Simulation summary

Task: estimate the DFT-r2SCAN result for N_O–Sn_Si in alpha-quartz silicon dioxide (charge -1, C1 symmetry, atom: the defect's N, with 1 Si and 1 Sn as neighbours).
Answer: bond angle θ(Si-N-Sn) 119 °